| Crystal | Symmetry | Functional | Calculated blueshift of the absorption onset from the bandgap [eV] | E_onset (direct absorption, α = 10/μm) [eV] | Direct contribution to the absorption coefficient at 589 nm [per μm] | Theoretical maximum power conversion efficiency of a 0.5 μm thick solar cell from direct absorption [%] |
|---|---|---|---|---|---|---|
| triclinic C1 Co1 Na1 O7 S1 | P1 | r2SCAN+U shifted to the HSE06 gap | 0.36 | 2.68 | 0.11 | 12.5 |